Formula	Method	Remark	Result
P diffusion in bulk Ir	RPBE	the same calculation in r2SCAN missed its lab check	energy of the substitutional P above the most stable state of P there 0.00 eV; energy of the pair of substitutional P and a vacancy on Ir sites above the most stable state of P there 0.66 eV
lattice diffusion of P in Rh	r2SCAN	this method missed its lab check	energy of the substitutional P above the most stable state of P there 0.00 eV; energy of the pair of substitutional P and a vacancy on Rh sites above the most stable state of P there 1.33 eV; energy of the P interstitial or interstitialcy above the most stable state of P there 1.03 eV